PBEsol gives AlB₃Ga₂N₂Sb₄ (Cm) a mean radius of the first coordination shell around the antimony site of 2.434 Å.
r2SCAN predicts that InGaBAlSb4 (Pm) has a mean radius of the first coordination shell around the antimony site of 2.577 Å.
r2SCAN gives ordered In₀.₅Ga₀.₅Y₂Sb₃ (Cm) a mean radius of the first coordination shell around the antimony site of 3.016 Å.
HSE06 predicts that HgSb2S4 (C2/m) (remark: doubtful: the result may have an error that comes from the set-up or the analysis) has a mean radius of the first coordination shell around the antimony site of 2.780 Å.